| crystal | symmetry | system | method | remark | result |
|---|---|---|---|---|---|
| ZB gallium monoarsenide | - | interstitial K | r2SCAN with HSE06 band edges | - | (+1/0) CTL above the VBM 1.35 eV; (+1/0) CTL below the CBM 0.01 eV |
| sillenite Bi<sub>12</sub>TiO<sub>20</sub> | - | O self-interstitial | r2SCAN with HSE06 band edges | further charges may be stable | (+2/0) CTL above the VBM 1.10 eV |
| Ca<sub>2</sub>TiO<sub>4</sub> | Pnma, #62 | Ti-site Nb | r2SCAN with HSE06 band edges | - | (+1/0) CTL above the VBM 4.86 eV; (+1/0) CTL below the CBM 0.97 eV; (0/−1) CTL below the CBM 0.20 eV |
| MgHf<sub>2</sub>O<sub>5</sub> | Cmcm, #63 | Hf antisite on the Mg site | r2SCAN with HSE06 band edges | - | (−2/−3) CTL above the VBM 6.18 eV; (−2/−3) CTL below the CBM 0.27 eV; (−3/−4) CTL above the VBM 6.27 eV; (−3/−4) CTL below the CBM 0.18 eV |